Au3Ga (#71) was studied in r²SCAN, where its reflectivity R(λ = 589 nm) equals 70.76 %, its n at 589 nm equals 2.133, its optical extinction coefficient at a wavelength of 589 nm equals 4.400, its n at 193 nm equals 1.534 and its optical extinction coefficient at a wavelength of 193 nm equals 1.729.
Within MN15-L, CaLaPt2Ni6B2 (#191) is found to have a reflectivity R(λ = 589 nm) of 54.60 %, a n at 589 nm of 3.321, an optical extinction coefficient at a wavelength of 589 nm of 3.255, a n at 193 nm of 1.327 and an optical extinction coefficient at a wavelength of 193 nm of 1.781.